compound  system  method  remark  ¹⁷O quadrupolar coupling constant C_Q [MHz]
InGaZnO4 in the amorphous state  O atom (bonded to 2 Ga and 1 Zn; 3.84 Å from the defect) at an O vacancy holding one H (charge -1; as H on metal; the missing O was bonded to 3 In and 1 Ga; nearest metals In at 1.6 Å, In at 1.8 Å, In at 2.2 Å, Zn at 3.5 Å and Ga at 3.6 Å)  HSE06 on r2SCAN geometries  such values missed their lab check; a learned potential made the glass; metals trap two of the electrons, and in HSE06 such forms are almost never as stable as charge +1  6.20